DFT results

According to DFT-r2SCAN, Ba2FeInO6 in Fm-3m has a Weiss constant θ of -3.2 K. According to r²SCAN with HSE06 band edges, W_{Mo} in MoO3 in P63/m (equilibrated with the crystal's decomposition phases) has a defect formation energy at the valence band maximum (q = +1) of -0.39 eV and a defect formation energy at the valence band maximum (q = 0) of 0.59 eV. At the DFT-r2SCAN level, kieserite-type MgSeO4·H2O in C2/c (evaluated at temperature T = 300 K) shows a median group velocity of heat-carrying phonons along the direction of highest thermal conductivity of 2.1 km s⁻¹ and a median τph (heat carriers, highest-κ direction) of 6.8 ps. According to DFT-r2SCAN, Y2IrSn6 in Cmmm has an EFG tensor eigenvalue Vzz for Ir of -3.97 ×10²¹ V/m², an EFG asymmetry parameter η at the Ir site of 0.28, an absolute value of the nuclear quadrupole coupling constant of iridium of 78.4 MHz and a highest nuclear quadrupole resonance frequency of iridium of 39.7 MHz. According to r²SCAN+U, TlV4O10 in P-1 has a depth of the opposite-spin VBM below the overall VBM of 1.41 eV and a spin splitting between the conduction band edges of 0.12 eV. At the r²SCAN+rVV10 level, Ba2PtAuAs2 in P-6m2 shows an EFG tensor eigenvalue Vzz for Au of 42.8 ×10²¹ V/m² and an EFG asymmetry parameter η at the Au site of 0.00. At the DFT-r2SCAN level, Y5Ir2 in C2/c shows an EFG tensor eigenvalue Vzz for Ir of 22.6 ×10²¹ V/m², an EFG asymmetry parameter η at the Ir site of 0.39, an absolute value of the nuclear quadrupole coupling constant of iridium of 446 MHz and a highest nuclear quadrupole resonance frequency of iridium of 229 MHz. At the r²SCAN+SOC level, MnFeRh4Ga2 in P4/mmm shows a μ_orb of Mn (spins ∥ c) of 0.020 μB, a μ_orb of Fe (spins ∥ c) of 0.057 μB, a μ_orb of Rh (spins ∥ c) of 0.019 μB, an orbital contribution to the Mn magnetic moment with spins oriented along the a axis of 0.021 μB, an orbital contribution to the Fe magnetic moment with spins oriented along the a axis of 0.059 μB and an orbital contribution to the Rh magnetic moment with spins oriented along the a axis of 0.019 μB. At the DFT-r2SCAN level, HfZr2Au in P4/mmm shows an EFG tensor eigenvalue Vzz for Hf of -1.12 ×10²¹ V/m², an absolute value of the nuclear quadrupole coupling constant of hafnium of 91.2 MHz and a highest nuclear quadrupole resonance frequency of hafnium of 19.5 MHz. At the r²SCAN+SOC level, TiCo5 in Cmmm shows an anisotropy constant K of 0.17 MJ/m³, a magnetic anisotropy ΔE of 0.014 meV per magnetic atom, an anisotropy field of 0.36 T, a magnetic hardness parameter κ of 0.39 and an upper limit of the energy product of 233 kJ/m³. According to HSE06+SOC, n-type conduction in C4H2KN3O in P21/c (remark: The electrons are so heavy that they may hop rather than move in bands, which the calculation assumes) has a Seebeck coefficient at 900 K and a carrier concentration of 1e+18 cm⁻³ of -778 μV K⁻¹, a Seebeck coefficient at 900 K and a carrier concentration of 1e+19 cm⁻³ of -579 μV K⁻¹, a Seebeck coefficient at 900 K and a carrier concentration of 1e+20 cm⁻³ of -380 μV K⁻¹ and a Seebeck coefficient at 900 K and a carrier concentration of 1e+21 cm⁻³ of -176 μV K⁻¹. At the r²SCAN+rVV10 with HSE06 band edges level, the In(110) [I4/mmm]/TlI(111) [Cmcm] interface (remark: this method failed a lab check: a barrier's change between two metals on one substrate) shows an electron barrier height of 0.77 eV. According to DFT-r2SCAN, MgSe2O7 in P-1 (evaluated at temperature T = 300 K) has a percentage contribution of four-phonon processes to the scattering of heat-carrying phonons of 10 and a percentage contribution of tunneling to thermal conductivity of 14. According to HSE06+SOC, TlPbI3 in Cmcm has an intrinsic carrier conc. (T = 900 K) of 3.4e+14 cm^-3. According to r²SCAN+SOC, TeSe2O6 in P21/c has a largest principal value of the undoped σ/τ tensor at 900 K of 2.9e-05 ×10¹⁸ per Ω m s, an undoped electrical conductivity normalised by relaxation time τ (second principal axis, 900 K) of 2.9e-05 ×10¹⁸ per Ω m s and an undoped electrical conductivity normalised by relaxation time τ (third principal axis, 900 K) of 3.6e-06 ×10¹⁸ per Ω m s. According to DFT-r2SCAN, pyrope (Mg3Al2Si3O12) (evaluated at temperature T = 300 K) has a percentage contribution of four-phonon processes to the scattering of heat-carrying phonons of 12 and a percentage contribution of tunneling to thermal conductivity of 49. At the DFT-r2SCAN level, Mg3Ir3Cu2B in P-62m shows an absolute value of the nuclear quadrupole coupling constant of iridium of 204 MHz and a highest nuclear quadrupole resonance frequency of iridium of 109 MHz. At the r²SCAN+rVV10 level, Ba2MgAg in R3m shows a magnetic moment per atom of 0.00 μB per atom. According to r²SCAN+rVV10, Ba4PtP in P2/m has a total density of states (TDOS) at EF of 0.44 per eV per atom and an unrenormalized Sommerfeld coefficient γ0 of 6.24 mJ/(mol K²). At the DFT-r2SCAN level, Ir-193 Mossbauer data on YIrZn in Cmcm shows an iridium quadrupole splitting Δ of 2.67 mm/s, an EFG tensor eigenvalue Vzz for Ir of 15.5 ×10²¹ V/m² and an EFG asymmetry parameter η at the Ir site of 0.85. At the DFT-r2SCAN level, LaCu7O12 in Im-3 (evaluated at temperature T = 300 K) shows a frequency ω at which the normalized cumulative κL of 100 nm grains reaches 50% of 106 1/cm and a frequency ω at which the normalized cumulative κL of 100 nm grains reaches 90% of 248 1/cm. At the r²SCAN+U level, TiVO4 in Pmn21 shows an rms displacement of Ti along the a axis at 298 K of 0.066 angstrom, an rms vibrational amplitude of Ti in the b direction at 298 K of 0.060 angstrom, an rms displacement of Ti along c at 298 K of 0.067 angstrom, an rms displacement of V along the a axis at 298 K of 0.063 angstrom, an rms vibrational amplitude of V in the b direction at 298 K of 0.060 angstrom and an rms displacement of V along c at 298 K of 0.061 angstrom. According to r²SCAN+rVV10, NbP(001) [I41md]/PtTe(0001) [R-3m] (remark: the work of separation and contact potential missed their lab checks) has a work of separation W_sep of 0.85 J/m2 and a contact potential difference Φ(film) − Φ(substrate) of -0.17 eV. According to DFT-HSE06, PuNF in P4/nmm has a calculated band-gap energy of 1.68 eV.